Formula; Symmetry; Method; E_form [eV atom⁻¹]
KLiI2; I-42d; r2SCAN+rVV10; -1.48